Relaxed structures from a DFT study of CH3CHO adsorbed on Pt(111)

They can include metastable forms and reference structures, such as a clean host or a free molecule. Learned potentials proposed many of the starting structures, and made any amorphous part.

A slab (C2H4OPt76), relaxed in rev-vdW-DF2 with the first 38 atoms held:
83
Lattice="12.1874 0 0 -6.0937 10.5546 0 0 0 25" pbc="T T F"
Pt 0 0 6
Pt 4.811 0.555 6
Pt 9.622 1.111 6
Pt 2.245 1.667 6
Pt 7.056 2.222 6
Pt -0.321 2.777 6
Pt 4.49 3.333 6
Pt 9.301 3.889 6
Pt 1.924 4.444 6
Pt 6.735 5 6
Pt -0.641 5.555 6
Pt 4.169 6.111 6
Pt -3.207 6.666 6
Pt 1.604 7.222 6
Pt 6.414 7.777 6
Pt -0.962 8.333 6
Pt 3.849 8.888 6
Pt -3.528 9.444 6
Pt 1.283 9.999 6
Pt 3.207 0.37 8.283
Pt 8.018 0.926 8.283
Pt 0.641 1.481 8.283
Pt 5.452 2.037 8.283
Pt 10.263 2.592 8.283
Pt 2.886 3.148 8.283
Pt 7.697 3.703 8.283
Pt 0.321 4.259 8.283
Pt 5.132 4.814 8.283
Pt -2.245 5.37 8.283
Pt 2.566 5.925 8.283
Pt 7.377 6.481 8.283
Pt 0 7.036 8.283
Pt 4.811 7.592 8.283
Pt -2.566 8.147 8.283
Pt 2.245 8.703 8.283
Pt -5.132 9.258 8.283
Pt -0.321 9.814 8.283
Pt 4.49 10.369 8.283
Pt 1.622 0.206 10.534
Pt 6.425 0.754 10.536
Pt 11.24 1.321 10.537
Pt 3.862 1.865 10.538
Pt 8.666 2.432 10.538
Pt 6.103 3.541 10.533
Pt -1.273 4.091 10.538
Pt 8.341 5.211 10.538
Pt -1.59 6.87 10.537
Pt 3.219 7.423 10.538
Pt -4.157 7.978 10.533
Pt 5.474 9.095 10.53
Pt -1.896 9.641 10.537
Pt 2.894 10.211 10.532
Pt 1.302 2.992 10.562
Pt 3.525 4.645 10.562
Pt 0.982 5.745 10.562
Pt 5.745 6.312 10.601
Pt 0.681 8.5 10.605
Pt 0.041 0.065 12.832
Pt 4.842 0.609 12.842
Pt 9.653 1.189 12.836
Pt 2.278 1.696 12.838
Pt 7.09 2.284 12.838
Pt -0.304 2.826 12.839
Pt 4.539 3.37 12.807
Pt 9.323 3.949 12.835
Pt 6.789 5.046 12.848
Pt -0.637 5.612 12.811
Pt -3.18 6.728 12.841
Pt 6.482 7.862 12.843
Pt 3.904 9.003 12.793
Pt -3.487 9.498 12.833
Pt 1.31 10.111 12.848
Pt 1.927 4.418 12.927
Pt 4.262 6.207 12.877
Pt 1.617 7.364 12.872
Pt -0.955 8.399 12.851
O 2.76 6.479 14.509
C 2.215 5.242 14.829
H 1.185 5.375 15.207
H 4.091 4.266 15.323
C 3.084 4.418 15.745
H 2.621 3.439 15.927
H 3.189 4.948 16.708

A slab (C2H4OPt76), relaxed in rev-vdW-DF2 with the first 38 atoms held:
83
Lattice="12.1874 0 0 -6.0937 10.5546 0 0 0 25" pbc="T T F"
Pt 0 0 6
Pt 4.811 0.555 6
Pt 9.622 1.111 6
Pt 2.245 1.667 6
Pt 7.056 2.222 6
Pt -0.321 2.777 6
Pt 4.49 3.333 6
Pt 9.301 3.889 6
Pt 1.924 4.444 6
Pt 6.735 5 6
Pt -0.641 5.555 6
Pt 4.169 6.111 6
Pt -3.207 6.666 6
Pt 1.604 7.222 6
Pt 6.414 7.777 6
Pt -0.962 8.333 6
Pt 3.849 8.888 6
Pt -3.528 9.444 6
Pt 1.283 9.999 6
Pt 3.207 0.37 8.283
Pt 8.018 0.926 8.283
Pt 0.641 1.481 8.283
Pt 5.452 2.037 8.283
Pt 10.263 2.592 8.283
Pt 2.886 3.148 8.283
Pt 7.697 3.703 8.283
Pt 0.321 4.259 8.283
Pt 5.132 4.814 8.283
Pt -2.245 5.37 8.283
Pt 2.566 5.925 8.283
Pt 7.377 6.481 8.283
Pt 0 7.036 8.283
Pt 4.811 7.592 8.283
Pt -2.566 8.147 8.283
Pt 2.245 8.703 8.283
Pt -5.132 9.258 8.283
Pt -0.321 9.814 8.283
Pt 4.49 10.369 8.283
Pt 1.601 0.183 10.535
Pt 6.415 0.734 10.545
Pt 11.225 1.294 10.543
Pt 3.849 1.847 10.543
Pt 8.659 2.403 10.537
Pt 1.284 2.961 10.543
Pt 6.096 3.511 10.537
Pt -1.28 4.07 10.541
Pt 3.531 4.625 10.543
Pt 0.968 5.739 10.536
Pt 5.774 6.292 10.543
Pt 3.213 7.404 10.543
Pt 0.649 8.512 10.535
Pt 5.455 9.072 10.537
Pt -1.922 9.627 10.541
Pt 2.889 10.182 10.542
Pt 8.346 5.191 10.564
Pt -1.61 6.849 10.565
Pt -4.16 7.95 10.565
Pt 0.006 0.006 12.838
Pt 4.818 0.567 12.843
Pt 9.627 1.11 12.838
Pt 2.25 1.675 12.838
Pt 7.061 2.225 12.838
Pt -0.312 2.777 12.84
Pt 4.491 3.338 12.837
Pt 9.313 3.868 12.829
Pt 1.933 4.447 12.839
Pt 6.721 4.989 12.826
Pt -0.615 5.546 12.826
Pt 4.169 6.115 12.84
Pt 1.611 7.226 12.839
Pt 6.396 7.79 12.829
Pt -0.937 8.359 12.824
Pt 3.85 8.896 12.838
Pt -3.523 9.475 12.826
Pt 1.294 10.005 12.84
Pt -3.209 6.666 12.899
O -3.219 6.656 15.126
H -1.583 7.845 15.278
C -2.384 7.267 15.796
C -2.406 7.264 17.277
H -1.439 6.883 17.645
H -2.479 8.305 17.631
H -3.234 6.663 17.67

A slab (C2H4OPt76), relaxed in rev-vdW-DF2 with the first 38 atoms held:
83
Lattice="12.1874 0 0 -6.0937 10.5546 0 0 0 25" pbc="T T F"
Pt 0 0 6
Pt 4.811 0.555 6
Pt 9.622 1.111 6
Pt 2.245 1.667 6
Pt 7.056 2.222 6
Pt -0.321 2.777 6
Pt 4.49 3.333 6
Pt 9.301 3.889 6
Pt 1.924 4.444 6
Pt 6.735 5 6
Pt -0.641 5.555 6
Pt 4.169 6.111 6
Pt -3.207 6.666 6
Pt 1.604 7.222 6
Pt 6.414 7.777 6
Pt -0.962 8.333 6
Pt 3.849 8.888 6
Pt -3.528 9.444 6
Pt 1.283 9.999 6
Pt 3.207 0.37 8.283
Pt 8.018 0.926 8.283
Pt 0.641 1.481 8.283
Pt 5.452 2.037 8.283
Pt 10.263 2.592 8.283
Pt 2.886 3.148 8.283
Pt 7.697 3.703 8.283
Pt 0.321 4.259 8.283
Pt 5.132 4.814 8.283
Pt -2.245 5.37 8.283
Pt 2.566 5.925 8.283
Pt 7.377 6.481 8.283
Pt 0 7.036 8.283
Pt 4.811 7.592 8.283
Pt -2.566 8.147 8.283
Pt 2.245 8.703 8.283
Pt -5.132 9.258 8.283
Pt -0.321 9.814 8.283
Pt 4.49 10.369 8.283
Pt 6.425 0.746 10.538
Pt 3.848 1.852 10.534
Pt 8.666 2.416 10.528
Pt 1.292 2.975 10.54
Pt 6.099 3.522 10.537
Pt -1.275 4.088 10.535
Pt 3.535 4.639 10.538
Pt 8.346 5.194 10.54
Pt 0.979 5.758 10.541
Pt 5.778 6.294 10.531
Pt -1.592 6.863 10.54
Pt -4.158 7.971 10.531
Pt 0.653 8.528 10.542
Pt -1.923 9.641 10.536
Pt 1.567 0.187 10.61
Pt 11.238 1.298 10.559
Pt 3.227 7.434 10.57
Pt 5.452 9.073 10.554
Pt 2.907 10.181 10.562
Pt 4.828 0.588 12.836
Pt 9.604 1.183 12.803
Pt 2.283 1.716 12.836
Pt 7.065 2.257 12.836
Pt -0.299 2.836 12.818
Pt 4.513 3.359 12.833
Pt 9.323 3.93 12.835
Pt 1.949 4.484 12.835
Pt 6.756 5.016 12.833
Pt -0.613 5.597 12.835
Pt 4.19 6.138 12.833
Pt -3.171 6.688 12.834
Pt 1.632 7.262 12.843
Pt 6.464 7.759 12.795
Pt -0.935 8.364 12.836
Pt -3.48 9.457 12.838
Pt 1.292 10.034 12.833
Pt 0.042 0.022 12.923
Pt 3.876 8.927 12.978
O 5.398 10.441 14.836
C 4.562 9.398 14.974
H 5.083 8.429 15.144
H 2.841 10.553 15.59
H 2.724 8.792 15.93
C 3.4 9.657 15.9
H 3.796 9.832 16.916

A slab (C2H4OPt76), relaxed in rev-vdW-DF2 with the first 38 atoms held:
83
Lattice="12.1874 0 0 -6.0937 10.5546 0 0 0 25" pbc="T T F"
Pt 0 0 6
Pt 4.811 0.555 6
Pt 9.622 1.111 6
Pt 2.245 1.667 6
Pt 7.056 2.222 6
Pt -0.321 2.777 6
Pt 4.49 3.333 6
Pt 9.301 3.889 6
Pt 1.924 4.444 6
Pt 6.735 5 6
Pt -0.641 5.555 6
Pt 4.169 6.111 6
Pt -3.207 6.666 6
Pt 1.604 7.222 6
Pt 6.414 7.777 6
Pt -0.962 8.333 6
Pt 3.849 8.888 6
Pt -3.528 9.444 6
Pt 1.283 9.999 6
Pt 3.207 0.37 8.283
Pt 8.018 0.926 8.283
Pt 0.641 1.481 8.283
Pt 5.452 2.037 8.283
Pt 10.263 2.592 8.283
Pt 2.886 3.148 8.283
Pt 7.697 3.703 8.283
Pt 0.321 4.259 8.283
Pt 5.132 4.814 8.283
Pt -2.245 5.37 8.283
Pt 2.566 5.925 8.283
Pt 7.377 6.481 8.283
Pt 0 7.036 8.283
Pt 4.811 7.592 8.283
Pt -2.566 8.147 8.283
Pt 2.245 8.703 8.283
Pt -5.132 9.258 8.283
Pt -0.321 9.814 8.283
Pt 4.49 10.369 8.283
Pt 1.603 0.186 10.544
Pt 6.414 0.738 10.543
Pt 11.224 1.294 10.536
Pt 3.849 1.852 10.543
Pt 8.661 2.402 10.537
Pt 1.286 2.961 10.541
Pt 6.097 3.516 10.543
Pt 3.535 4.63 10.534
Pt 8.34 5.183 10.543
Pt 5.778 6.295 10.543
Pt 3.213 7.403 10.537
Pt -4.166 7.963 10.537
Pt 0.643 8.518 10.541
Pt 5.455 9.072 10.542
Pt -1.927 9.628 10.537
Pt 2.887 10.18 10.544
Pt -1.277 4.082 10.563
Pt 0.956 5.738 10.565
Pt -1.593 6.84 10.567
Pt 0.005 0.005 12.838
Pt 4.815 0.57 12.839
Pt 9.627 1.119 12.837
Pt 2.253 1.67 12.842
Pt 7.057 2.231 12.837
Pt -0.309 2.762 12.826
Pt 4.5 3.341 12.84
Pt 9.287 3.884 12.827
Pt 1.954 4.438 12.825
Pt 6.734 5.009 12.84
Pt 4.176 6.12 12.839
Pt -3.227 6.684 12.828
Pt 1.626 7.251 12.824
Pt 6.416 7.789 12.838
Pt -0.958 8.37 12.829
Pt 3.859 8.898 12.838
Pt -3.524 9.454 12.838
Pt 1.291 10.015 12.841
Pt -0.645 5.572 12.9
O -0.649 5.566 15.127
H 1.228 4.811 15.272
C 0.315 5.185 15.793
C 0.307 5.205 17.275
H 0.5 4.184 17.643
H 1.152 5.821 17.624
H -0.64 5.587 17.671

A slab (C2H4OPt76), relaxed in rev-vdW-DF2 with the first 38 atoms held:
83
Lattice="12.1874 0 0 -6.0937 10.5546 0 0 0 25" pbc="T T F"
Pt 0 0 6
Pt 4.811 0.555 6
Pt 9.622 1.111 6
Pt 2.245 1.667 6
Pt 7.056 2.222 6
Pt -0.321 2.777 6
Pt 4.49 3.333 6
Pt 9.301 3.889 6
Pt 1.924 4.444 6
Pt 6.735 5 6
Pt -0.641 5.555 6
Pt 4.169 6.111 6
Pt -3.207 6.666 6
Pt 1.604 7.222 6
Pt 6.414 7.777 6
Pt -0.962 8.333 6
Pt 3.849 8.888 6
Pt -3.528 9.444 6
Pt 1.283 9.999 6
Pt 3.207 0.37 8.283
Pt 8.018 0.926 8.283
Pt 0.641 1.481 8.283
Pt 5.452 2.037 8.283
Pt 10.263 2.592 8.283
Pt 2.886 3.148 8.283
Pt 7.697 3.703 8.283
Pt 0.321 4.259 8.283
Pt 5.132 4.814 8.283
Pt -2.245 5.37 8.283
Pt 2.566 5.925 8.283
Pt 7.377 6.481 8.283
Pt 0 7.036 8.283
Pt 4.811 7.592 8.283
Pt -2.566 8.147 8.283
Pt 2.245 8.703 8.283
Pt -5.132 9.258 8.283
Pt -0.321 9.814 8.283
Pt 4.49 10.369 8.283
Pt 1.612 0.193 10.534
Pt 6.415 0.745 10.541
Pt 11.23 1.316 10.541
Pt 3.848 1.848 10.537
Pt 8.665 2.414 10.538
Pt 1.283 2.971 10.544
Pt 6.09 3.518 10.54
Pt 3.523 4.636 10.539
Pt 8.336 5.18 10.531
Pt 5.775 6.301 10.539
Pt 3.217 7.415 10.524
Pt -4.166 7.97 10.532
Pt 5.46 9.088 10.537
Pt 2.892 10.192 10.537
Pt -1.272 4.101 10.575
Pt 0.951 5.744 10.562
Pt -1.597 6.843 10.554
Pt 0.634 8.52 10.567
Pt -1.898 9.601 10.597
Pt 0.003 0.034 12.835
Pt 4.815 0.606 12.837
Pt 9.634 1.14 12.834
Pt 2.248 1.695 12.837
Pt 7.064 2.245 12.837
Pt -0.314 2.808 12.848
Pt 4.498 3.357 12.835
Pt 9.302 3.907 12.833
Pt 1.937 4.461 12.839
Pt 6.728 5.018 12.832
Pt 4.185 6.127 12.833
Pt -3.246 6.676 12.792
Pt 1.668 7.242 12.796
Pt 6.41 7.807 12.832
Pt 3.869 8.919 12.833
Pt -3.547 9.482 12.826
Pt 1.306 10.035 12.826
Pt -0.96 8.358 12.924
Pt -0.641 5.586 12.983
O -1.079 7.693 14.859
C -0.648 6.427 14.98
H 0.454 6.347 15.127
H -2.531 5.591 15.633
H -1.103 4.542 15.931
C -1.469 5.578 15.918
H -1.379 5.997 16.936
